First-principles data

Task: estimate the r2SCAN+rVV10 result for ZnKAs [P4/nmm, no. 129].
Answer: shear elastic modulus 20 GPa and modulus of elasticity in tension 51 GPa

Q: What does r²SCAN give for In3Se4 [R-3m, no. 166]?
A: The shear elastic modulus is 15 GPa and the modulus of elasticity in tension is 39 GPa.

Task: estimate the r²SCAN result for YHf3N4 [P63/mmc].
Answer: shear elastic modulus 161 GPa and modulus of elasticity in tension 396 GPa

Task: estimate the r²SCAN result for BiLuO4 [P2/c, no. 13].
Answer: shear elastic modulus 32 GPa and modulus of elasticity in tension 90 GPa